P-decorated Σ9 (114)[1-10] symmetric tilt grain boundary in bcc Mo, with 1.19 solute atoms per square nanometre
functional: GGA-PBEsol
remark: the same calculation in r2SCAN missed its lab check
segregation energy from its most stable site in bulk Mo (negative if bound) (most stable site): -1.97 eV